DFT results

r2SCAN meta-GGA predicts that monoclinic K2Os3O5Cl7 (space group C2/c) has a mean Bader basin volume (K) of 21.7 Å³, a mean Bader basin volume (Os) of 11.9 Å³, a mean Bader basin volume (O) of 12.7 Å³ and a mean Bader basin volume (Cl) of 29.4 Å³. r2SCAN meta-GGA predicts that CaRhAsO6 (space group P-31c) has an electrons per atom (filled shells, Rh 4d) of 6.7, a band centre from the Fermi level (filled shells, Rh 4d) of -4.17 eV, an electrons per atom (filled shells, As 4s) of 0.7, a band centre from the Fermi level (filled shells, As 4s) of -9.83 eV, an electrons per atom (filled shells, As 4p) of 1.1 and a band centre from the Fermi level (filled shells, As 4p) of -6.21 eV.